Computed values

Formula, Symmetry, System, Functional, Result
ordered BTe0.0625Se0.9375, Cm, -, DFT-r2SCAN, electronic permittivity by r2SCAN 6.88
ScMgAl2, P4/mmm, boron interstitial, DFT-r2SCAN, binding energy of one added B atom -0.91 eV; volume that one added B atom takes up 9.7 Å³; change of the cell's net moment with one B atom added 0.00 μB